r²SCAN run on orthorhombic BaPd5P2 in Immm finished: mean atomic volume = 17.9 A^3/atom
r²SCAN run on Rb2KAgF5 in C2/m finished: mean atomic volume = 19.3 A^3/atom
r²SCAN run on orthorhombic YSc4Se6 in Cmcm finished: mean atomic volume = 22.1 A^3/atom
r2SCAN+rVV10 run on KCaAsI6 in P312 finished: mean atomic volume = 42.1 A^3/atom
r²SCAN run on monoclinic Na2MgPaS4 in P2/m finished: mean atomic volume = 21.7 A^3/atom
r²SCAN run on rhombohedral V3Mn in R-3m finished: mean atomic volume = 13.0 A^3/atom
r2SCAN+rVV10 run on C13H15F3N2OS in P21 finished: mean atomic volume = 10.2 A^3/atom
r2SCAN+rVV10 run on monoclinic Rb2ScPaSe4 in P2/m finished: mean atomic volume = 28.9 A^3/atom